Calculated properties

- α-cristobalite SiO2(101) with 4.9 single silanols per nm², Si atom (in C5H13OSi; bonded to O and 2 C, and to O of the surface) of the adsorbed product of the step O-SiMe2(NMe2)* + iPrOH → O-SiMe2(OiPr)* + HNMe2 (earlier: SiMe2(NMe2)2 binds at O-H and loses NMe2 as HNMe2), coverage 0.61 per nm²: r2SCAN on r2SCAN+rVV10 geometries (remark: the product may have lower forms) Bader charge of Si (ground state) 3.00 e, Bader charge of Si (with the core hole, counting its charge) 2.58 e, adsorbate's gain of Bader electrons with the core hole (which overstates the charge transfer) 0.20